DFT results

compound & case & functional & remark & single-atom removal energy, referenced to an isolated adatom on the surface [eV] \\
\hline
In 5-mer on clean Ge(100) reconstructed p(2×2) with buckled dimers & lowest-lying isomer found, unreacted with the support & PBEsol & the same calculation in r2SCAN+rVV10 missed its lab check; may include a change of the surface itself; a cluster changed between flat and heaped in this method; the flat form isn't level & 0.34 \\